Simulation summary

LAK on r2SCAN geometries gives an O atom (bonded to 3 In; to 3 In and 1 Zn without the defect; 3.10 Å from the defect) at an O vacancy holding one H (charge -1; as H on metal; the missing O was bonded to 1 In and 2 Zn; nearest metals Zn at 1.2 Å, In at 1.9 Å, Zn at 2.1 Å, Ga at 3.1 Å and Zn at 3.7 Å) in amorphous InGaZnO4 of low density (5.53 g/cm³) (remark: such values missed their lab check; a learned potential made the glass; metals trap two of the electrons, and in HSE06 such forms are almost never as stable as charge +1; includes a lasting rearrangement of the glass; the sign means little, as η is near 1) a C_Q(¹⁷O) of 4.08 MHz.